DFT results

Compound, Symmetry, Functional, net spin moment [Bohr magnetons per atom]
CoAu₂InSn, "P3m1, No. 156", PBEsol, 0.31